Σ57 (558)[1-10] symmetric tilt grain boundary in bcc Nb
functional: PBEsol + Landauer transport
remark: the same calculation in r2SCAN missed its lab check
resistance-area product: 0.488 fΩ m²
R̄: 48.0 %
ballistic Landauer conductance per unit area: 0.9855 ×10¹⁵ S/m²

Ir/H/Ir sandwich with fcc (111) leads and an H coverage of 6.9 atoms/nm², bottom-to-top order, close-packed directions parallel, both leads aligned
functional: r2SCAN + Landauer transport
remark: this method missed its lab check on sharp joins of pure metals; an idealized interface
resistance-area product: 0.134 fΩ m²
R̄: 20.2 %
ballistic Landauer conductance per unit area: 1.506 ×10¹⁵ S/m²

interface between NaCl-type TiN(001) and fcc Ir(111), written bottom/top, 11:16 surface unit cells matched, mismatch strain up to 1.8%, each crystal twisted by 4° from the previous one (close-packed rows)
functional: r2SCAN + Landauer transport
remark: this method missed its lab check on sharp joins of pure metals; an idealized interface; a lower structure may exist
resistance-area product: 3.20 fΩ m²
average reflection probability for electrons incident from the lower TiN: 77.2 %
average probability that an electron coming from the upper Ir is reflected: 86.6 %
ballistic Landauer conductance per unit area: 0.2560 ×10¹⁵ S/m²

Σ7 (321)[-111] symmetric tilt grain boundary in fcc Al
functional: PBEsol + Landauer transport
remark: the same calculation in r2SCAN missed its lab check
resistance-area product: 0.326 fΩ m²
R̄: 32.5 %
ballistic Landauer conductance per unit area: 0.9978 ×10¹⁵ S/m²

the Ta-terminated rock-salt TaN(111) / fcc Rh(111) junction, listed from the bottom up, matched at 3:4 surface cells, strained by up to 0.1%, each crystal's close-packed rows turned from the last one's by 30°
functional: LAK + Landauer transport
remark: the same calculation in r2SCAN missed its lab check on sharp joins of pure metals; an idealized interface
resistance-area product: 1.05 fΩ m²
average reflection probability for electrons incident from the lower TaN: 62.3 %
average probability that an electron coming from the upper Rh is reflected: 71.4 %
ballistic Landauer conductance per unit area: 0.6338 ×10¹⁵ S/m²

hcp Ru(0001) / 4 atomic planes of hcp Re(0001) / hcp Ru(0001) junction, layers bottom-up, max. strain 1.3%, close-packed directions parallel
functional: r2SCAN + Landauer transport
remark: this method missed its lab check on sharp joins of pure metals; an idealized interface
resistance-area product: 0.485 fΩ m²
R̄: 44.5 %
ballistic Landauer conductance per unit area: 0.9168 ×10¹⁵ S/m²

Σ17 (410)[001] symmetric tilt grain boundary in bcc W
functional: PBEsol + SOC + Landauer transport
remark: the same calculation in r2SCAN missed its lab check
resistance-area product: 1.22 fΩ m²
R̄: 49.8 %
ballistic Landauer conductance per unit area: 0.4076 ×10¹⁵ S/m²

symmetric Σ13(320)[001] tilt boundary in an fcc copper bicrystal
functional: r2SCAN + Landauer transport
remark: this method missed its lab check
resistance-area product: 0.118 fΩ m²
R̄: 12.1 %
ballistic Landauer conductance per unit area: 1.024 ×10¹⁵ S/m²

Σ31 (651)[-111] symmetric tilt grain boundary in CsCl-type RhAl
functional: r2SCAN + Landauer transport
remark: this method missed its lab check on pure metals' clean boundaries
resistance-area product: 2.81 fΩ m²
R̄: 54.0 %
ballistic Landauer conductance per unit area: 0.1921 ×10¹⁵ S/m²

W/TiN/W trilayer of bcc W(110) and N-terminated rock-salt TiN(111), 7 atomic planes thick, bottom-up layer order, 10:9:10 surface-cell ratio, up to 1.3% applied strain, close-packed rows parallel
functional: LAK + Landauer transport
remark: the same calculation in r2SCAN missed its lab check on sharp joins of pure metals; an idealized interface
resistance-area product: 2.45 fΩ m²
R̄: 63.5 %
ballistic Landauer conductance per unit area: 0.2593 ×10¹⁵ S/m²

asymmetric 21.8° grain boundary (1 -5 3)/(1 -17 5) (Σ21) in fluorite NiSi2
functional: LAK + Landauer transport
remark: the same calculation in r2SCAN missed its lab check on pure metals' clean boundaries
resistance-area product: 3.67 fΩ m²
mean electron reflectivity seen from the (1 -5 3) grain: 66.1 %
mean electron reflectivity seen from the (1 -17 5) grain: 64.6 %
ballistic Landauer conductance per unit area: 0.1779 ×10¹⁵ S/m²

Ru(0001)/TiN(111)(7 atomic planes, Ti-terminated, rock salt)/Ru(0001), with hcp Ru on both sides, written from the bottom layer up, lattice-matched with 9:7:9 surface cells, strains up to 1.6%, close-packed rows misoriented by 19° at the lower interface and 19° at the upper
functional: LAK + Landauer transport
remark: the same calculation in r2SCAN missed its lab check on sharp joins of pure metals; an idealized interface
resistance-area product: 2.09 fΩ m²
R̄: 78.2 %
ballistic Landauer conductance per unit area: 0.3745 ×10¹⁵ S/m²

hcp Ru(0001) / 7.2 F atoms per nm² / CsCl-type RuAl(110) junction, lowest layer listed first, 15 and 8 surface cells matched, strain within 2%, close-packed rows parallel
functional: r2SCAN + Landauer transport
remark: this method missed its lab check on sharp joins of pure metals; an idealized interface; a lower structure may exist
resistance-area product: 1.95 fΩ m²
mean electron reflection probability for incidence from the lower Ru: 77.0 %
⟨R⟩ from the top RuAl side: 71.8 %
ballistic Landauer conductance per unit area: 0.3821 ×10¹⁵ S/m²

Σ19 (331)[1-10] symmetric tilt grain boundary in rock-salt TiC
functional: LAK + Landauer transport
remark: the same calculation in r2SCAN missed its lab check on pure metals' clean boundaries
resistance-area product: 17.5 fΩ m²
R̄: 85.2 %
ballistic Landauer conductance per unit area: 0.04865 ×10¹⁵ S/m²

the asymmetric 33.6° grain boundary (-2 -13 5)/(-3 -3 2) (Σ33) in CsCl-type IrAl
functional: r2SCAN + Landauer transport
remark: this method missed its lab check on pure metals' clean boundaries; a lower structure may exist; a form of nearly equal energy has another resistance; may not be converged
resistance-area product: 8.80 fΩ m²
mean electron reflectivity seen from the (-2 -13 5) grain: 73.6 %
mean electron reflectivity seen from the (-3 -3 2) grain: 72.6 %
ballistic Landauer conductance per unit area: 0.08312 ×10¹⁵ S/m²

Ta(110)/Rh(111) bcc/fcc interface, written bottom/top, 9:11 surface unit cells matched, mismatch strain up to 0.3%, each crystal twisted by 5° from the previous one (close-packed rows)
functional: PBEsol + SOC + Landauer transport
remark: the same calculation in r2SCAN missed its lab check; an idealized interface
resistance-area product: 0.805 fΩ m²
mean electron reflection probability for incidence from the lower Ta: 56.8 %
average probability that an electron coming from the upper Rh is reflected: 64.8 %
ballistic Landauer conductance per unit area: 0.7546 ×10¹⁵ S/m²

asymmetric 43.1° grain boundary (3 -15 5)/(13 -9 3) (Σ37) in fluorite CoSi2
functional: LAK + Landauer transport
remark: the same calculation in r2SCAN missed its lab check on pure metals' clean boundaries
resistance-area product: 3.06 fΩ m²
mean electron reflectivity seen from the (3 -15 5) grain: 70.8 %
mean electron reflectivity seen from the (13 -9 3) grain: 71.1 %
ballistic Landauer conductance per unit area: 0.2317 ×10¹⁵ S/m²

the bcc Mo(110) / 4 atomic planes of rock-salt TaC(001) / bcc Mo(110) junction, listed from the bottom up, matched at 7:5:7 surface cells, strained by up to 0.8%, each crystal's close-packed rows turned from the last one's by 9° then 9°
functional: PBEsol + Landauer transport
remark: the same calculation in r2SCAN missed its lab check on sharp joins of pure metals; an idealized interface
resistance-area product: 2.51 fΩ m²
R̄: 75.0 %
ballistic Landauer conductance per unit area: 0.2984 ×10¹⁵ S/m²

the (212) twin boundary in MnP-type NiSi
functional: r2SCAN + Landauer transport
remark: this method missed its lab check on pure metals' clean boundaries
resistance-area product: 1.66 fΩ m²
R̄: 50.9 %
ballistic Landauer conductance per unit area: 0.3057 ×10¹⁵ S/m²

(11-23)[1-100] STGB in hcp Ti
functional: LDA + Landauer transport
remark: the same calculation in r2SCAN missed its lab check; may depend on the cell's size; its magnetic state is unsure
resistance-area product: 4.15 fΩ m²
R̄: 73.5 %
ballistic Landauer conductance per unit area: 0.1773 ×10¹⁵ S/m²

the Σ17 (223)[1-10] symmetric tilt grain boundary in fcc Au
functional: LAK + Landauer transport
remark: the same calculation in r2SCAN missed its lab check
resistance-area product: 0.188 fΩ m²
R̄: 13.8 %
ballistic Landauer conductance per unit area: 0.7362 ×10¹⁵ S/m²

Si-terminated fluorite NiSi2(111) / about 10 Å of melt-quenched TaN / Si-terminated fluorite NiSi2(111) junction, lowest-energy of 3 small structures, listed bottom→top, close-packed directions aligned, lower and upper leads twinned
functional: LAK + Landauer transport
remark: the same calculation in r2SCAN missed its lab check on sharp joins of pure metals; a learned potential made the glass
resistance-area product: 10.4 fΩ m²
R̄: 85.0 %
ballistic Landauer conductance per unit area: 0.08205 ×10¹⁵ S/m²

CsCl-type RuAl(110) / about 5 Å of melt-quenched TaN / CsCl-type RuAl(110) junction, ground state among 3 small samples only, first-named layer at the bottom, close-packed rows parallel across the stack
functional: r2SCAN + Landauer transport
remark: this method missed its lab check on sharp joins of pure metals; a learned potential made the glass; the film has reacted with the leads; it has moments that may be an artifact
resistance-area product: 3.88 fΩ m²
R̄: 84.1 %
ballistic Landauer conductance per unit area: 0.2168 ×10¹⁵ S/m²

rock-salt TiC(001) / hcp Ru(0001) junction, written bottom/top, 10:15 surface unit cells matched, mismatch strain up to 1.3%, each crystal twisted by 4° from the previous one (close-packed rows)
functional: LAK + Landauer transport
remark: the same calculation in r2SCAN missed its lab check on sharp joins of pure metals; an idealized interface
resistance-area product: 5.64 fΩ m²
average reflection probability for electrons incident from the lower TiC: 56.9 %
average probability that an electron coming from the upper Ru is reflected: 92.2 %
ballistic Landauer conductance per unit area: 0.1321 ×10¹⁵ S/m²

Mo/Mo via interface, bcc (110) on both sides, with 44.5 O atoms/nm² at the interface, stacking from bottom to top, close-packed rows parallel
functional: LDA + Landauer transport
remark: the same calculation in r2SCAN missed its lab check on sharp joins of pure metals; an idealized interface; its magnetic state is unsure; a lower structure may exist
resistance-area product: 6.26 fΩ m²
R̄: 88.3 %
ballistic Landauer conductance per unit area: 0.1411 ×10¹⁵ S/m²

fcc Ag Σ5(210)[001] symmetric tilt grain boundary
functional: LAK + Landauer transport
remark: the same calculation in r2SCAN missed its lab check
resistance-area product: 0.180 fΩ m²
R̄: 13.8 %
ballistic Landauer conductance per unit area: 0.7677 ×10¹⁵ S/m²

Rh/TiN/Rh trilayer of fcc Rh(111) and rock-salt TiN(001), the TiN being 4 atomic planes thick, stacking sequence from the bottom, 16:11:16 surface-cell match, coherency strain at most 1.6%, relative azimuthal rotation of close-packed rows between neighbours 4° then 4°, twin relationship between the leads
functional: PBEsol + Landauer transport
remark: the same calculation in r2SCAN missed its lab check on sharp joins of pure metals; an idealized interface
resistance-area product: 2.37 fΩ m²
R̄: 84.0 %
ballistic Landauer conductance per unit area: 0.3547 ×10¹⁵ S/m²

the Σ21 (541)[-111] symmetric tilt grain boundary in CsCl-type NiAl
functional: PBEsol + Landauer transport
remark: the same calculation in r2SCAN missed its lab check on pure metals' clean boundaries
resistance-area product: 0.610 fΩ m²
R̄: 38.9 %
ballistic Landauer conductance per unit area: 0.6377 ×10¹⁵ S/m²

the fcc Cu(111) / Pnma Rh2Si(010) junction, listed from the bottom up, matched at 14:2 surface cells, strained by up to 2.7%, close-packed rows parallel
functional: PBEsol + Landauer transport
remark: the same calculation in r2SCAN missed its lab check on sharp joins of pure metals; an idealized interface
resistance-area product: 2.01 fΩ m²
mean electron reflection probability for incidence from the lower Cu: 74.3 %
⟨R⟩ from the top Rh2Si side: 40.3 %
ballistic Landauer conductance per unit area: 0.2854 ×10¹⁵ S/m²

Cu/TiN/Cu trilayer of fcc Cu(111) and rock-salt TiN(001), the TiN being 6 atomic planes thick, bottom-to-top order, 5:3:5 commensurate interface supercell (surface cells per layer), max. strain 2.3%, layer-to-layer twist of close-packed rows 14°, then 14°, top and bottom electrodes aligned
functional: LAK + Landauer transport
remark: the same calculation in r2SCAN missed its lab check on sharp joins of pure metals; an idealized interface
resistance-area product: 2.36 fΩ m²
R̄: 72.5 %
ballistic Landauer conductance per unit area: 0.3070 ×10¹⁵ S/m²

interface between NaCl-type TiN(001) and fcc Al(111), lowest layer listed first, 10 and 12 surface cells matched, strain within 3%, close-packed rows parallel
functional: r2SCAN + Landauer transport
remark: this method missed its lab check on sharp joins of pure metals; an idealized interface
resistance-area product: 1.08 fΩ m²
average reflection probability for electrons incident from the lower TiN: 53.3 %
average probability that an electron coming from the upper Al is reflected: 60.7 %
ballistic Landauer conductance per unit area: 0.5268 ×10¹⁵ S/m²

junction of face-centered cubic copper (111) and hexagonal close-packed ruthenium (0001), listed from the bottom up, coherent, strained by up to 3.5%, close-packed rows parallel
functional: r2SCAN + Landauer transport
remark: this method missed its lab check; an idealized interface
resistance-area product: 1.12 fΩ m²
mean electron reflection probability for incidence from the lower Cu: 51.5 %
average probability that an electron coming from the upper Ru is reflected: 69.0 %
ballistic Landauer conductance per unit area: 0.5365 ×10¹⁵ S/m²